We ran r2SCAN ΔSCF on r2SCAN+rVV10 geometries on a surface As atom (bonded to 3 Ga, and to Hf of the adsorbate; 0.3 Å below the adsorbate-free surface's top heavy atom) beside the adsorbed product of the step HfCl4 → HfCl3* + Cl* on bare GaAs(110) (coverage 0.74 per nm²) (remark: its lab check passed, but had no case like this; the product may have lower forms) and found that its As 3d5/2 relative binding energy (substrate line set to zero) is 0.22 eV, its initial-state contribution to the As 3d5/2 core-level shift relative to the substrate peak is 0.01 eV and its screening component of the substrate-referenced arsenic 3d5/2 binding-energy shift is 0.21 eV.